Simulation summary

rhombohedral LAO [R3̄c, #167], substitutional Sr on the La site paired with substitutional Mg on the Al site (Sr(La)–Mg(Al)), lowest formation energy configuration for each q / HSE06 (remark: rough, as the host's stress is far from linear; the pair may not be bound; not checked against measurements) / pressure coefficient of the (0/-2) transition level relative to the valence band maximum: -13 meV/GPa / ∂(E_CBM − ε(0/-2))/∂P: 4 meV/GPa
monoclinic ZrO2 [P21/c], Y on Zr's site next to interstitial H, charge -1, spin 1/2, about C1 symmetry, nucleus: Zr with 7 O at 2.14 to 2.26 Å and 1 H at 2.35 Å, with the most spin / PBEsol on HSE06 geometries (remark: hardly checked against measurements for such a metal; this charge is never the stable one; the orbital term is left out, and may be large; the isotropic part lacks core polarization) / anisotropic component (A∥ − A_iso)/2 of the ⁹¹Zr hyperfine tensor: -8.95 MHz
cubic boron arsenide [F4̄3m, #216], substitutional Au on the B site (Au(B)) / r²SCAN with HSE06 band edges (remark: such peaks were too low in GaN) / luminescence peak if a centre of charge -1 captures a hole radiatively: 0.94 eV
amorphous Ga-Zn-O with Ga:Zn = 1:2, Zn atom (bonded to 4 O at 1.95 to 2.02 Å), pristine, quenched model 6 / r2SCAN (remark: such values missed their lab check; a learned potential made the glass) / ⁶⁷Zn NQCC (C_Q): 22.0 MHz / quadrupolar asymmetry: 0.30
first transition state in the aqueous oxidation of the Si-Si bond of Si(OH)F-Si on an edge of a ten-atom cage cut from silicon and capped with H, as on a (100) face (a cluster model of silicon) by peracetic acid with HF, 3 further explicit waters, etchant at 1 mol/L, its parts already together, multistep oxidation; at this point: Si-O forms and H transfer / B3LYP-D4/C-PCM / Si–Si(leaving group) distance: 2.357 Å / magnitude of the unstable-mode frequency: 326 cm⁻¹ / r(Si–O, forming): 2.155 Å / angle between the forming bond and the leaving-group bond: 84 °
aqueous B(OH)₂-OSi(OH)₃ + H2O reaction (B-O cleavage, borosilicate glass cluster model), in water alone, 1 additional explicit solvent water, associative mechanism / ωB97M-V/C-PCM//B3LYP-D4 (remark: this method missed its lab check) / activation free energy at 25 °C (largest rise from the reactants or any earlier minimum): 85.8 kJ/mol / common logarithm of the transition-state theory (TST) rate per bond per second in pure water at 25 °C: -2.2
bare monoclinic HfO₂(1̄11) substrate, ordered monolayer of the sulfonic acid C4H10O3S (R-SO3H → RSO3* + H*, R = butyl, H* on a surface anion), coverage 2.29 molecules nm⁻², 1 per surface cell / rev-vdW-DF2 (remark: this kind of calculation missed its lab check) / monolayer height, measured from the uncoated surface's highest atom to the molecules' highest atom with H omitted: 3.4 Å
MoN [Pnma], Re migration by the vacancy mechanism, on Mo's site, paired with a vacancy of Mo, axes b < c < a / RPBE on r²SCAN geometries (remark: the same calculation in r2SCAN missed its lab check; the perfect host can distort, which makes this less sure) / activation energy of diffusion at a fixed vacancy concentration: 2.50 eV
formation of SiF₄ and SiH(OH)₃ from HF and Si(OH)₃(SiF₃) in aqueous solution, 1 M undissociated species in pure water, implicit solvent only / LC-ωPBE-D3(BJ)/SMD//B3LYP-D4 (remark: checked against only a few measurements; the continuum hydrates HF too weakly) / Gibbs free energy of reaction at 25 °C: -130.8 kJ/mol
monoclinic gallium(III) oxide, substitutional Zn on the Ga site paired with substitutional Mg on the Ga site (Zn(Ga)–Mg(Ga)), lowest formation energy configuration for each q / HSE06 (remark: the supercell may bias an open shell's anisotropy; not checked against measurements) / lowest principal value of the defect elastic dipole, q = -1, Fermi energy at the valence-band maximum (expansion positive): 5.4 eV / intermediate principal value of the force dipole tensor (elastic dipole, positive for dilation of the crystal) in the -1 charge state, EF at the valence band top: 7.9 eV / most positive principal value of the elastic dipole tensor for charge state -1, Fermi level pinned at the VBM (positive for an expansive defect): 9.3 eV
Al₃O₃N in non-crystalline form, reaction Al-O + HBr → Al-Br + H-O of one molecule with one Al-O bond, O bound to 3 Al is displaced from Al with 4 O and 1 N ligands, at a single representative 1.84 Å bond forming Al–O–Al angles of 95° and 122° / r²SCAN+rVV10 (remark: this method missed its lab check on reaction energies; a learned potential made the glass; other bonds change too; the search is unsure in glasses with a metal; the attacked bond doesn't fully break) / E(product) − E(empty glass) − E(free molecule): 3.40 eV
N vacancy with added H near the interface of Si₃N₄ on the polar faces of GaN, 3.9 Å deep in GaN, interface 1, Ga-face (0001) GaN/Si₃N₄ / HSE06 (remark: one site in one model; the passivant doesn't stay bonded at the defect) / M_tot (spin) for charge state +2: 0.00 Bohr magnetons / IAO partial charge on H (charge state +2): -0.17 e
surface reaction N₂H₄(ads) → 2 NH₂(ads) on Ir(211) with 1.6 preadsorbed Cp ligands per nm², surface cell area 1.82 nm² / optB88-vdW//rev-vdW-DF2 (remark: the same calculation in rev-vdW-DF2 missed its lab check on clean surfaces' barriers; any barrier to entering the layer is left out) / energy of the activated complex relative to the reactant in the gas phase: -1.41 eV
an interstitial O2 molecule in amorphous In-Zn oxide (In:Zn = 1:1), at a site beside a void where it rests at charge 0 as a triplet O2 molecule, with O bonded to In at 2.58 Å, and O bonded to Zn at 2.19 Å / HSE06 (remark: a learned potential made the glass; not checked against measurements, and a related check on crystals missed; one site in one model; includes a lasting rearrangement of the glass) / (−/2−) defect level below the bottom of the conduction band: 0.03 eV
clean InAs(111)B(2×2) slab, reaction Ga(CH3)3(g) → Ga(CH3)2* + CH3* (dissociative adsorption) at two atoms of one trimer (bare As and bare As), 1.92 nm² surface cell / r²SCAN+rVV10 (remark: other bonds change too) / ΔZPE of reaction (separated reactants → product): 0.07 eV
am-SiO₂ with a surface OH concentration of 4.1 per nm², Cl atom (bonded to Nb; Cl-Nb 2.33 Å; one of 4 alike) of intact adsorbed NbCl5, 0.69 nm⁻² coverage / PBEsol ΔSCF on r²SCAN+rVV10 geometries (remark: not checked against measurements; one small patch, and a learned potential made the glass; the surface is metastable, as it has a lower form) / Cl 2p3/2 core-level shift vs. the mean of the 5 Cl atoms bonded to Nb in gas-phase NbCl₅: -1.37 eV
luzonite Ga3AlAs4 [P-43m], B on As's site, an ordered alloy / r2SCAN / nearest-neighbour B–Ga distance, charge state -1: 2.10 Å / off-center distance of the B dopant, charge state -1: 0.07 Å
AlN(101̄0) with 1 ML of OH on Al and 1 ML of H on N (1 ML = one per top-layer atom of that element), C atom (bonded to 3 H and N; one of 8 alike) of intact adsorbed Hf(NMe2)4, 1.08 nm⁻² coverage / PBEsol ΔSCF on r²SCAN+rVV10 geometries (remark: not checked against measurements; the surface is metastable, as it has a lower form; at best metastable, as a reacted form is lower) / core-level C 1s binding-energy shift relative to C bonded to 3 H and N in gaseous Hf(NMe2)4, a mean over 8 such atoms: -1.00 eV
reaction Ru(CH2CHCH2)2(cod)* → Ru(CH2CHCH2)(CH2CCH2)(cod)* + H* on Ru(0001) precovered with 7.5 NH per nm², 1.59 nm² cell, cod: 1,5-cyclooctadiene / harmonic transition-state theory on RPBE//rev-vdW-DF2 (remark: the layer has a lower arrangement that the search missed; any barrier to entering the layer is left out; may be too fast, as any rise to the separated fragments isn't counted) / log10 of the reactive sticking probability at 300 °C, assuming no blocking by the layer: -22.2
layered hexagonal AlN (layers constrained to be planar) with 8.33% of the cations replaced by Y atoms that fill adjacent basal planes one after another, σ = 0, Al₄₄Y₄N₄₈ supercell / PBEsol (remark: not checked against measurements) / a-axis lattice constant: 3.369 Å / lattice constant c: 4.225 Å
amorphous InGaZnO4, In atom (bonded to 6 O; 3.96 Å from the defect) at an O vacancy (charge +2; the missing O was bonded to 4 Zn; nearest metals Zn at 2.3 Å, Zn at 2.4 Å, Zn at 2.4 Å, Zn at 3.3 Å and Zn at 3.4 Å) / HSE06 on r²SCAN geometries (remark: such values missed their lab check, which had only other elements; a learned potential made the glass) / C_Q (e²qQ/h) of ¹¹⁵In: 175 MHz
the aqueous cleavage of the Ti-O bond of Ti(OH)F2-OTi(OH)3 (a cluster model of TiO2) by F⁻, 3 further explicit waters, etchant at 1 mol/L, a path on which the metal first binds the new group / ωB97M-V/SMD//B3LYP-D4 (remark: this method missed its lab check; includes the metal's uptake of water; the metal may hold too few waters; forms with a further bridge, which can be much lower, were left out) / Gibbs energy change ΔG for forming the prereaction complex from the separated reactants at 25 °C: -22.4 kJ/mol / free energy of TS1 (Ti–F formation with H transfer) relative to the isolated reactants at 25 °C: 4.0 kJ/mol / ΔG of the first intermediate (bond unbroken, new non-aqua ligand on the metal) vs. separated reactants at 25 °C: -45.7 kJ/mol / Gibbs free energy change from the isolated reactants to the second transition state (hydrogen transfer) at 25 °C: -4.5 kJ/mol / ΔG of the second intermediate vs. separated reactants (bond intact, new ligand other than H2O on the metal, 25 °C): -42.4 kJ/mol / free energy of the product complex with respect to the isolated reactants at 25 °C: -24.2 kJ/mol
Si(100)-(2×1), with one OH and one H on each dimer, and every OH on the same side of the row, C atom (in a molecule with no bond to the surface; bonded to 3 H and C) of intact adsorbed BuNH2, coverage 0.85 per nm² / PBEsol ΔSCF on r²SCAN+rVV10 geometries (remark: the surface is metastable, as it has a lower form) / binding energy Eb of the carbon 1s level with respect to the vacuum level of the surface without adsorbates (calibrated to one measured line): 289.46 eV
gallium(III) arsenide (GaAs), substitutional Sc on the Ga site (Sc(Ga)), charge 0, atom: As with 3 Ga at 2.44 Å and 1 Sc at 2.60 Å, 2.6 Å from the defect / PBEsol ΔSCF on r²SCAN geometries (remark: such values missed their lab check; one k-point can split like atoms by about 0.3 eV) / binding-energy shift of the As 3d photoemission peak from its position in the defect-free material: -0.31 eV